DFT results

Formula, Space group, Case, Method, Remark, Result
zinc-blende gallium arsenide, -, "Mg_Ga–N_As pair, charge -1, C3v symmetry, local vibrational mode: the 2nd highest of 3, mainly a stretch of Mg-N", r²SCAN, -, harmonic ¹⁴N → ¹⁵N isotope shift for the defect N atom -13.5 cm^-1; Δω_harm (²⁴Mg → ²⁶Mg at the defect Mg) -2.5 cm^-1
4H-silicon carbide, -, "P incorporated on the Si sublattice complexed with vanadium incorporated on the Si sublattice, 4H polytype, charge 0, C1 symmetry, local vibrational mode: the only one, mostly of atoms other than the defect's P, in a phonon gap", r²SCAN, "its lab check passed, but had no case like this", harmonic wavenumber shift on replacing ¹²C with ¹³C at a neighboring site 1.76 Å from the defect P atom -18.0 cm^-1
hexagonal gallium nitride, -, "Fe_Ga–Li_Ga pair, charge -2, Cs symmetry, local vibrational mode: the 5th highest of 9, mainly a stretch of N-Li, in a phonon gap", r²SCAN, "its lab check passed, but had no case like this", harmonic ¹⁴N → ¹⁵N isotope shift for an N atom 2.03 Å from the defect Li atom -7.6 cm^-1
CuAu-I ordered In0.5Ga0.5As, P-4m2, "Si_Ga–Zn_Ga pair, In and Ga in alternate (001) planes (the real alloy is mostly random), charge 0, Cs symmetry, local vibrational mode: the 2nd highest of 3, mainly a stretch of As-Si", r²SCAN, -, change in harmonic wavenumber when the defect's silicon-28 atom is replaced by silicon-30 -9.7 cm^-1
zinc-blende GaP, F-43m, "interstitial H, charge +1, C3v symmetry, local vibrational mode: the highest of 4, mainly a stretch of P-H", r²SCAN, "rough, as the stretch pulls hard on its neighbours", H→D isotope shift of the defect's harmonic vibrational frequency -676.8 cm^-1; H/D wavenumber ratio in the harmonic approximation on deuteration of the defect 1.397
monoclinic hafnium oxide, -, "Al_Hf–S_O pair, charge +3, at a 3-fold site of O, C1 symmetry, local vibrational mode: the 2nd highest of 2, mainly a stretch of O-S", r²SCAN, "its lab check passed, but had no case like this; may lie within the host's longitudinal optical band", harmonic isotope shift for ³²S → ³⁴S at the S atom of the defect -6.5 cm^-1
hexagonal La2O3, P-3m1, "N on O's site next to a vacancy of La, charge +2, at a 4-fold site of O, C1 symmetry, local vibrational mode: the 2nd highest of 3, mainly a stretch of O-N", r²SCAN, "its lab check passed, but had no case like this", harmonic ¹⁴N → ¹⁵N isotope shift for the defect N atom -25.1 cm^-1; ¹⁶O → ¹⁸O isotope shift of the harmonic frequency for an O atom 1.27 Å from the defect N atom -21.7 cm^-1